DFT results

* amorphous In2O3, nearest metal to an H on metal at an O vacancy holding one H (charge -1; with two electrons trapped on metals): LAK on r²SCAN geometries (remark: such values missed their lab check, which had only other elements; a learned potential made the glass; most sites may ionize in a larger cell; some sites aren't minima in HSE06; some sites include a lasting rearrangement of the glass; most sites are probably less stable than at charge +1) mean absolute nuclear quadrupole coupling constant C_Q of indium-115 across 9 sites where that atom is indium 284 MHz, magnitude of the ¹¹⁵In NQCC C_Q, lowest of 9 In-occupied sites 139 MHz, maximum magnitude of the ¹¹⁵In quadrupolar coupling constant C_Q over 9 In sites 437 MHz, 1σ dispersion in the magnitude of C_Q (e²qQ/h) for ¹¹⁵In over 9 indium sites 98 MHz, average of abs(C_Q) for indium-115 over the 4 sites where it is bound to 4 O and 1 H 306 MHz, average of abs(C_Q) for indium-115 over the 4 sites where it is bound to 5 O and 1 H 281 MHz
* In-Ga-O in the amorphous phase (In:Ga at. ratio 1:1), metal atom (of those within 4 Å) whose 1s level changes most at an O vacancy (charge +2): DFT-r2SCAN (remark: such values missed their lab check, which had only other elements; a learned potential made the glass; some sites aren't minima in HSE06; some sites include a lasting rearrangement of the glass) site-averaged magnitude of C_Q for ¹¹⁵In coordinated to 6 O (7 sites) 247 MHz
* In-Ga-O in the amorphous phase (In:Ga at. ratio 2:1), metal with a share of the trapped electrons at an O vacancy (charge 0): LAK on r²SCAN geometries (remark: such values missed their lab check, which had only other elements; a learned potential made the glass; some sites may ionize in a larger cell; some sites aren't minima in HSE06; some sites include a lasting rearrangement of the glass) mean absolute nuclear quadrupole coupling constant C_Q of indium-115 across 40 sites where that atom is indium 218 MHz, magnitude of the ¹¹⁵In NQCC C_Q, lowest of 40 In-occupied sites 31 MHz, maximum magnitude of the ¹¹⁵In quadrupolar coupling constant C_Q over 40 In sites 401 MHz, 1σ dispersion in the magnitude of C_Q (e²qQ/h) for ¹¹⁵In over 40 indium sites 91 MHz, site-averaged magnitude of C_Q for ¹¹⁵In coordinated to 3 O (5 sites) 288 MHz, site-averaged magnitude of C_Q for ¹¹⁵In coordinated to 4 O (16 sites) 234 MHz